Simulation summary

According to HSE06, nitrogen substituting for oxygen together with added hydrogen near the amorphous Al2O3/amorphous In3GaZn2O8 interface (z = 2.4 Å into amorphous In3GaZn2O8, with z = 0 at interface 1) (remark: one site in one model; the passivant doesn't stay bonded at the defect; its depth differs with its charge) has a total spin magnetic moment (q = +5) of 1 μ_B and a highest Hirshfeld atomic spin density, on N, q = +5 of 0.60 μ_B.